{"compound": "BIn4Sb5", "space_group": "Cm", "system": "neutral Sb vacancy (V_Sb) (next to 1 B), supercell size: 30 atoms, reference: pure elements", "method": "SevenNet-0 (machine-learned potential)", "E_f [eV]": 1.13}
{"compound": "scandium indium gallium nitride (Sc2InGaN4)", "space_group": "Pmmm", "system": "neutral Sc vacancy (V_Sc), supercell size: 32 atoms, reference: pure elements", "method": "MACE-MPA-0 (machine-learned potential)", "E_f [eV]": 7.19}
{"compound": "scandium indium aluminum nitride (ScInAlN3)", "space_group": "P3m1", "system": "neutral Al vacancy (V_Al) (site 1 of 2), supercell size: 36 atoms, reference: pure elements", "method": "SevenNet-0 (machine-learned potential)", "E_f [eV]": 7.31}
{"compound": "AgCNO", "space_group": "Cmcm", "system": "neutral native Ag interstitial (Ag_i), supercell size: 32 atoms, reference: pure elements", "method": "rVV10", "E_f [eV]": 1.93}
{"compound": "PbS2SeSn2", "space_group": "P2_1", "system": "neutral Sn vacancy (V_Sn), supercell size: 24 atoms, reference: pure elements", "method": "HSE", "remark": "doubtful: it includes the strain energy of another functional's geometry", "E_f [eV]": 0.40}
{"compound": "intermetallic Mg2PdGa8", "space_group": "P4/mmm", "system": "neutral Ga vacancy (V_Ga) (site 1 of 3), supercell size: 33 atoms, reference: pure elements", "method": "GGA-PBEsol", "remark": "doubtful: a reported test of magnetic order or of stability may not show what is said of it", "E_f [eV]": 0.06}
{"compound": "Hf3Zr2S6Te4", "space_group": "P1", "system": "neutral S vacancy (site 4 of 6), 30-atom cell, from the pure elements", "method": "r2SCAN+D3(BJ)", "E_f [eV]": 4.17}
{"compound": "barium strontium magnesium oxide (Ba2SrMgO)", "space_group": "P4/mmm", "system": "neutral Mg vacancy (V_Mg), supercell size: 30 atoms, reference: pure elements", "method": "r²SCAN", "E_f [eV]": 0.85}
{"compound": "NSi3Ti5", "space_group": "P6_3/mcm", "system": "neutral Ti vacancy (V_Ti) (17-fold site), supercell size: 36 atoms, reference: pure elements", "method": "TM", "remark": "doubtful: it includes the strain energy of another functional's geometry", "E_f [eV]": 4.85}
{"compound": "intermetallic La12Y3In", "space_group": "P4/mmm", "system": "neutral La vacancy (V_La) (site 4 of 5), supercell size: 32 atoms, reference: pure elements", "method": "GGA-PBEsol", "E_f [eV]": 1.81}
{"compound": "ordered Sn0.125Ge0.875", "space_group": "C2/m", "system": "neutral Ge vacancy (V_Ge) (site 1 of 5), 32-atom supercell, Ge-rich conditions", "method": "r²SCAN", "E_f [eV]": 2.26}
{"compound": "zirconium ruthenium antimonide (Zr5RuSb3)", "space_group": "P6_3/mcm", "system": "neutral Ru vacancy (V_Ru), supercell size: 36 atoms, reference: pure elements", "method": "HSE", "remark": "doubtful: it includes the strain energy of another functional's geometry", "E_f [eV]": 0.60}
{"compound": "ordered PbS0.75Se0.25", "space_group": "Fmm2", "system": "neutral antisite S on the Pb sublattice (S_Pb) (next to 5 S and 1 Se), supercell size: 32 atoms, reference: pure elements", "method": "SevenNet-l3i5 (machine-learned potential)", "E_f [eV]": 2.48}
{"compound": "magnesium cadmium zinc oxide (MgCdZnO3)", "space_group": "P-4m2", "system": "neutral O vacancy (V_O) (next to 2 Cd and 2 Zn), supercell size: 48 atoms, reference: pure elements", "method": "GGA-PBEsol", "E_f [eV]": 2.82}
{"compound": "titanium gallium aluminum nitride (Ti4GaAlN2)", "space_group": "P-6m2", "system": "neutral Ti vacancy (V_Ti) (site 2 of 2), supercell size: 32 atoms, reference: pure elements", "method": "r2SCAN+SOC", "E_f [eV]": 3.37}
{"compound": "GeSeSnTe", "space_group": "P3m1", "system": "neutral antisite Ge on the Te sublattice (Ge_Te) (site 2 of 3), supercell size: 48 atoms, reference: pure elements", "method": "r²SCAN", "remark": "doubtful", "E_f [eV]": 1.46}